Compound & Symmetry & System & Theory & Remark & Result \\
\hline
orthorhombic SrIn4Se7 & Pmn21 & - & HSE06 hybrid DFT & - & calculated smallest direct gap 2.13 eV; calculated band gap with SOC 2.07 eV \\
monoclinic Co2PdPt6 & C2/m & - & r2SCAN meta-GGA & - & mean atomic volume 14.5 Å³/atom \\
rhombohedral Pd3Zn4 & R-3m & - & r2SCAN meta-GGA & - & mean atomic volume 15.2 Å³/atom \\
trigonal Cs2NiIrO6 & P-3m1 & - & r2SCAN+U & - & hole effective mass in the ab plane 6.9 mₑ; hole effective mass along the c axis 6.8 mₑ \\
orthorhombic CeNi2Al5 & Immm & - & r2SCAN meta-GGA & metallic, and in good metals electrons carry most of the heat & bulk modulus divided by modulus of rigidity 1.47; longitudinal sound velocity 6.26 km/s; shear-wave speed cs 3.74 km/s; Debye velocity 4.14 km/s; Debye temp. 483 K; minimum lattice thermal conductivity κ_min 1.2 W m-1 K-1 \\
orthorhombic Ca3Ni3Zn8 & Immm & - & r2SCAN meta-GGA & - & calculated band-gap energy 0.00 eV \\
monoclinic LaMg3Ga2 & C2/m & - & r2SCAN meta-GGA & - & single-crystal elastic constant C11 80.5 GPa; single-crystal elastic constant C12 39.4 GPa; single-crystal elastic constant C13 40.8 GPa; single-crystal elastic constant C22 101 GPa; single-crystal elastic constant C23 30.2 GPa; single-crystal elastic constant C33 85.0 GPa \\
orthorhombic Pd8CuSb2 & Immm & - & r2SCAN meta-GGA & - & number of 4d electrons per palladium atom in filled states 9.4; centre of gravity of the occupied Pd 4d states with respect to the Fermi energy -2.86 eV; number of 3d electrons per copper atom in filled states 9.8; centre of gravity of the occupied Cu 3d states with respect to the Fermi energy -1.97 eV; number of 5s electrons per antimony atom in filled states 1.5; centre of gravity of the occupied Sb 5s states with respect to the Fermi energy -10.42 eV \\
Ag3InGa2 & Pmmn & - & r2SCAN meta-GGA & - & In-site Vzz -11.2 ×10²¹ V/m²; electric field gradient asymmetry η at the indium nucleus 0.33; In quadrupolar coupling constant CQ (absolute value) 209 MHz; highest nuclear quadrupole resonance frequency of indium 34.6 MHz; Ga-site Vzz -5.10 ×10²¹ V/m²; electric field gradient asymmetry η at the gallium nucleus 0.69 \\
NiIr5 & Pmmn & - & r2SCAN meta-GGA & - & formation energy per atom 0.03 eV atom⁻¹ \\
tetragonal Ba2Pd3AgGe4 & P-4m2 & - & r2SCAN meta-GGA & - & minimum Pd–Ge interatomic distance 2.59 angstrom; minimum Ag–Ge interatomic distance 2.63 angstrom; minimum Ba–Ge interatomic distance 3.42 angstrom \\
rhombohedral tungsten ditelluride & R3m & - & r2SCAN+rVV10 & - & number of 5d electrons per tungsten atom in filled states 5.2; occupied W 5d band center relative to the valence band maximum -2.46 eV; number of 5s electrons per tellurium atom in filled states 1.8; occupied Te 5s band center relative to the valence band maximum -11.43 eV; number of 5p electrons per tellurium atom in filled states 4.1; occupied Te 5p band center relative to the valence band maximum -3.27 eV \\
orthorhombic ScMg2Al & Pmmm & - & r2SCAN meta-GGA & - & Sc 3d partial density of states at the Fermi level per eV per Sc atom 0.91; Al 3p partial density of states at the Fermi level per eV per Al atom 0.42 \\
monoclinic CaVP4O12 & C2/c & - & r2SCAN+U & - & first-order pressure coefficient of the electronic gap -44.2 meV/GPa; calculated change in band gap per unit volumetric strain 2.23 eV; calculated volume deformation potential of the minimum direct band gap 2.18 eV; relative change in magnetic moment per unit volumetric strain, (dM/M)/(dV/V) 0.00; bulk modulus under hydrostatic loading 50.4 GPa \\
orthorhombic Sc2Ru3Si5 & Ibam & - & r2SCAN meta-GGA & - & number of 3d electrons per scandium atom in filled states 1.8; centre of gravity of the occupied Sc 3d states with respect to the Fermi energy -2.39 eV; number of 4d electrons per ruthenium atom in filled states 7.6; centre of gravity of the occupied Ru 4d states with respect to the Fermi energy -3.09 eV; number of 3p electrons per silicon atom in filled states 2.8; centre of gravity of the occupied Si 3p states with respect to the Fermi energy -4.23 eV \\
FrK2F3 & P-3m1 & - & r2SCAN meta-GGA & - & effective mass of conduction electrons within the a–b plane 0.35 mₑ; effective electron mass in the c direction 0.77 mₑ \\
tetragonal Cu2GaAsSe4 & I-42m & - & r2SCAN meta-GGA & elastically unstable & single-crystal elastic constant C11 78.9 GPa; single-crystal elastic constant C12 60.1 GPa; single-crystal elastic constant C13 55.2 GPa; single-crystal elastic constant C33 80.4 GPa; single-crystal elastic constant C44 -13.1 GPa; single-crystal elastic constant C66 0.1 GPa \\
triclinic C28H30N4O2S2 & P-1 & - & r2SCAN+rVV10 & - & density of states effective mass for electrons 3.3 mₑ; Nc at 300 K 1.5e+20 per cm³; energy of the next conduction band above the lowest one 1.59 eV; hole effective mass 3.2 mₑ; valence-band density-of-states effective mass 5.5 mₑ; 300 K effective density of valence-band states NV 3.2e+20 per cm³ \\
hexagonal NbAuZn4 & P6/mmm & - & r2SCAN meta-GGA & - & unscreened plasma frequency 4.57 eV; Fermi-surface rms average of vF 5.93 ×10⁵ m/s; electrical resistivity times electron MFP 14.4 ×10⁻¹⁶ Ω m²; smallest principal plasma frequency 3.86 eV; plasma frequency along the direction where it is highest 5.74 eV; ρλ along the most favorable axis 9.18 ×10⁻¹⁶ Ω m² \\
La6Co13Pb & I4/mcm & - & r2SCAN meta-GGA & - & avg. Bader vol. (La) 26.5 Å^3; avg. Bader vol. (Co) 14.0 Å^3; avg. Bader vol. (Pb) 42.8 Å^3 \\
monoclinic Na4TlF5 & C2/m & - & HSE06 hybrid DFT & - & calculated smallest direct gap 3.98 eV; calculated band gap with SOC 3.76 eV; calculated smallest direct gap including spin–orbit coupling (SOC) 3.76 eV \\
orthorhombic W5RhIr6 & Immm & - & r2SCAN meta-GGA & - & unscreened plasma frequency 4.19 eV; Fermi-surface rms average of vF 4.54 ×10⁵ m/s; electrical resistivity times electron MFP 13.8 ×10⁻¹⁶ Ω m²; smallest principal plasma frequency 3.61 eV; plasma frequency along the direction where it is highest 5.10 eV; ρλ along the most favorable axis 9.45 ×10⁻¹⁶ Ω m² \\
Y8Ge3Te4S & R-3m & - & r2SCAN+rVV10 & - & Ge-site Vzz -1.01 ×10²¹ V/m²; electric field gradient asymmetry η at the germanium nucleus 0.56; Ge quadrupolar coupling constant CQ (absolute value) 4.77 MHz; highest nuclear quadrupole resonance frequency of germanium 0.775 MHz; S-site Vzz 0.34 ×10²¹ V/m²; electric field gradient asymmetry η at the sulfur nucleus 0.00 \\
La3Pt5 & C2/m & - & r2SCAN meta-GGA & - & mean atomic volume 22.7 Å³/atom \\
monoclinic V3O5F3 & Cc & - & r2SCAN+U & - & single-crystal elastic constant C44 50.2 GPa; single-crystal elastic constant C55 35.1 GPa; single-crystal elastic constant C66 44.9 GPa; single-crystal elastic constant C15 -2.4 GPa; single-crystal elastic constant C25 0.2 GPa; single-crystal elastic constant C35 1.8 GPa \\
hexagonal DyRu3B2 & P6/mmm & - & r2SCAN meta-GGA & - & Im ε_inter at ħω = 0.5 eV 58; Im ε_inter at ħω = 0.75 eV 46; Im ε_inter at ħω = 1 eV 52; Im ε_inter at ħω = 1.25 eV 47; Im ε_inter at ħω = 1.5 eV 20; Im ε_inter at ħω = 2 eV 14 \\
cubic LaYC3 & I213 & - & r2SCAN meta-GGA & - & C_abs/V of a small sphere in water (400–700 nm) 33 μm²/μm³; C_abs/V of a small sphere in water (700–1350 nm) 5.9 μm²/μm³ \\
tetragonal VRh6Sb & P4/mmm & - & r2SCAN meta-GGA & - & optical dielectric constant (real part, 633 nm) -14; imaginary permittivity ε″ at 633 nm 53 \\
monoclinic Mg(O2)F2 & C2/m & - & r2SCAN+rVV10 & - & single-crystal elastic constant C46 1.0 GPa \\
monoclinic Tl3Bi2NpSe6 & C2/m & 237Np Mössbauer spectrum & r2SCAN+rVV10 & - & Np isomer shift δ (vs. NpAl2) 21 mm/s \\
monoclinic C18H11BF2N2O2 & P21 & - & r2SCAN+rVV10 & - & number of 2p electrons per oxygen atom in filled states 4.4; occupied O 2p band center relative to the valence band maximum -5.08 eV; number of 2p electrons per nitrogen atom in filled states 3.3; occupied N 2p band center relative to the valence band maximum -5.59 eV; number of 2p electrons per fluorine atom in filled states 5.5; occupied F 2p band center relative to the valence band maximum -4.94 eV \\
monoclinic NpSbBr6 & C2 & - & HSE06 hybrid DFT & - & calculated band-gap energy 3.18 eV \\